Calculated properties

Within GLLB-SC, monoclinic TaVO5 in P2_1/m (uniaxial strain ε = -3% along [100]) is found to have a theoretical bandgap of 2.90 eV. Within MACE-MPA-0 (machine-learned potential), La3Ga2Al2Cl in Cm (+0.8% uniaxial strain along [010]) is found to have a volume per atom of 24.9 Å³/atom.